HgWO4 (C2/c, no. 15)
functional: HSE
calculated band gap: 3.89 eV

Sr4MnO5 (R-3m, no. 166)
functional: r2SCAN+U
energy of formation: -2.75 eV/atom

Cs4TiTe4 (P42/nmc, no. 137)
functional: GGA-PBE
energy of formation: -1.04 eV/atom

Ce2ScCo6 (P-3m1)
functional: GGA-PBE
bulk modulus: 122 GPa

KCuWS4 (I-4, no. 82)
functional: r²SCAN
density: 3.89 g/cm³
energy above competing phases: -3 meV/atom
cohesive energy: 4.36 eV/atom

Na5Ag2F8 (Immm, no. 71)
functional: r²SCAN
volume: 13.4 Å³/atom

NeHg2Cl4 (I-4, no. 82)
functional: r2SCAN+rVV10
volume: 26.5 Å³/atom

Zr5GeSb3 (Cmcm, no. 63)
functional: r²SCAN
volume: 21.5 Å³/atom